With DD-RSH-CAM, we obtain for an interstitial hydrogen atom (Hᵢ) in hexagonal boron nitride a shortest H–N bond length, q = +1 of 1.03 Å and a shortest H–B bond length, q = -1 of 1.20 Å.